Computed values

Compound; Space group; Functional; Remark; Magnetization M [Bohr magnetons per atom]
Ho4PtCu3; Im-3m; r²SCAN; 4f moments left out; 0.00
Hf₃Ir; I4̄2m, no. 121; r²SCAN; the magnetic order is undecided; 0.06
HgVO₃; P1̄, no. 2; r2SCAN+rVV10; -; 0.00
Ca₄S₃; R3̄m, no. 166; rev-vdW-DF2; -; 0.00